{"compound": "CuHg2AlSe4", "space_group": "I-4", "system": "interstitial H", "method": "the study of a defect (r²SCAN, against HSE06's band edges)", "defect formation energy for a midgap Fermi level, minimized over the allowed atomic chemical potentials [eV]": 1.13}
{"compound": "mullite-type Bi2Al4O9", "system": "Cd_Bi center", "method": "the study of a defect (r²SCAN, against HSE06's band edges, with one trapped carrier's self-interaction removed)", "defect formation energy for a midgap Fermi level, minimized over the allowed atomic chemical potentials [eV]": 0.97}
{"compound": "trigonal Y2ScN3", "space_group": "P-3m1", "system": "Li_i center", "method": "the study of a defect (r²SCAN, against HSE06's band edges)", "defect formation energy for a midgap Fermi level, minimized over the allowed atomic chemical potentials [eV]": 0.72, "ΔEf of the interstitial (EF at mid-gap, μ of the pure element) [eV]": 0.72}
{"compound": "Ag2HgSnTeS3", "space_group": "Cm", "system": "interstitial H", "method": "the study of a defect (r²SCAN+rVV10, against HSE06's band edges)", "defect formation energy for a midgap Fermi level, minimized over the allowed atomic chemical potentials [eV]": 0.84}
{"compound": "Mg2Cd3Se5", "space_group": "I-4m2", "system": "Si on Se's site", "method": "the study of a defect (r²SCAN+rVV10, against HSE06's band edges, with one trapped carrier's self-interaction removed)", "defect formation energy for a midgap Fermi level, minimized over the allowed atomic chemical potentials [eV]": 2.71}
{"compound": "Ta2W2O11", "space_group": "R-3m", "system": "Br on O's site", "method": "the study of a defect (r²SCAN+rVV10, against HSE06's band edges, with one trapped carrier's self-interaction removed)", "defect formation energy for a midgap Fermi level, minimized over the allowed atomic chemical potentials [eV]": 0.22}
{"compound": "Sc2Ti2O7", "space_group": "C2/m", "system": "Sr on Sc's site", "method": "the study of a defect (r²SCAN, against HSE06's band edges, with one trapped carrier's self-interaction removed)", "defect formation energy for a midgap Fermi level, minimized over the allowed atomic chemical potentials [eV]": 1.33, "defect formation energy at mid-gap on the lowest-energy site under the most favorable growth conditions [eV]": 1.33}
{"compound": "tetragonal BaSr3Ti4O12", "space_group": "I4mm", "system": "Al_Ti center", "method": "the study of a defect (r²SCAN, against HSE06's band edges, with one trapped carrier's self-interaction removed)", "defect formation energy for a midgap Fermi level, minimized over the allowed atomic chemical potentials [eV]": 0.00}